{"formula": "Cmcm SrSn(001) on I4/mmm Ba2PbO4(112)", "xc": "r²SCAN+rVV10", "remark": "this method failed a lab check: work of separation", "W_sep [J/m2]": 2.16}
{"formula": "film of I-42d CuGaS₂(110) on I-42d CuAlS₂(110)", "xc": "r²SCAN+rVV10", "valence band step from the substrate to the film [eV]": 0.21}